Computed values

- tetragonal PbZrO₄ [No. 88]: PBE0, of the electrons alone, at long wavelengths birefringence 0.171, refractive index 2.289
- Zn3BeTe4 [P-43m]: r2SCAN, of the electrons alone, at long wavelengths birefringence 0.000, refractive index 2.754
- tetragonal Fe₂WO₆ [No. 136]: HSE06, on the structure from r2SCAN+U, of the electrons alone, at long wavelengths birefringence 0.110, refractive index 2.468
- monoclinic KNbS₅ [No. 14]: r2SCANh, of the electrons alone, at long wavelengths birefringence 0.619, refractive index 2.324